MgZnO₂ (P4/mmm, No. 123) (+2% uniaxial strain along [100], other dimensions held) was studied in LDA (VWN), where its CBM effective mass equals 0.25 m_0.
InAl₅Sb₆ (P31m, No. 157) (+2.4% biaxial strain in the (10-10) plane, other dimensions held) was studied in AM05, where its CBM effective mass equals 0.05 m_0.
Within DFT-PBE, Mg4Sn2SiGeO12 (R3) is found to have a CBM effective mass of 0.34 m_0.
Al₄P₃As (R3m, No. 160) was studied in DFT (r2SCAN), where its CBM effective mass equals 0.33 m_0.
Ca₂ZrPbO₆ (P4/mmm, No. 123) was studied in DFT-PBEsol, where its CBM effective mass equals 0.32 m_0.
Within DFT-PBE, Cd₄Zn₂SeS₅ (P3m1, No. 156) is found to have a CBM effective mass of 0.12 m_0.
Within DFT-PBE, NaCa₂LaTi₄O₁₂ (P-42m, No. 111) (+1.6% biaxial strain in the (100) plane, other dimensions held) is found to have a CBM effective mass of 0.72 m_0.
Tl₂SnGeCl₆ (Pm, No. 6) was studied in DFT (LDA) (remark: doubtful), where its CBM effective mass equals 0.57 m_0.
β-GaSe (P6₃/mmc, No. 194) (+1.12% shear strain between [1-100] and [0001]) was studied in SCAN (remark: doubtful), where its CBM effective mass equals 0.13 m_0. In the lab, unstrained GaSe (hexagonal, P63/mmc) shows an electron mass of 1.6 m_e (along c).
GaAlN₂ (Cm, No. 8) was studied in DFT-PBEsol, where its CBM effective mass equals 0.25 m_0.
CaVAsO6 (Cm) (-1% biaxial strain in the (001) plane) was studied in DFT-PBEsol (remark: doubtful), where its CBM effective mass equals 4.41 m_0.
YSc₂Al₃N₆ (Cm, No. 8) was studied in DFT (LDA), where its CBM effective mass equals 0.33 m_0.
HfZrTiSiO₈ (I-4m2, No. 119) was studied in DFT-PBE, where its CBM effective mass equals 1.73 m_0.
InGa₂N₃ (P3m1, No. 156) (+2.4% uniaxial strain along [1-100], other dimensions held) was studied in DFT-PBEsol, where its CBM effective mass equals 0.06 m_0.
Within PBE+D3, In₃GaAl₃P₇ (R3m, No. 160) is found to have a CBM effective mass of 0.15 m_0.
Se5S (C2) was studied in PBE+rVV10L, where its CBM effective mass equals 0.14 m_0.